First-principles data

Compound	Space group	Method	Remark	Result
ordered PbS₀.₂₅Se₀.₇₅	Cmmm	PBEsol	doubtful: the gap is so narrow that the bands may be inverted	hole conductivity effective mass (directional harmonic mean) 0.108 mₑ
PdCuSn₆	R3̄	PBEsol	-	near-Fermi-level density of states (DOS, window half-width ≈ 0.2 eV) 0.407 states/eV per atom; VRH shear modulus G 16.36 GPa; polycrystalline Young's modulus (Hill) 45.50 GPa; elastic constant C11 100.3 GPa; elastic constant C12 66.09 GPa; elastic constant C13 60.59 GPa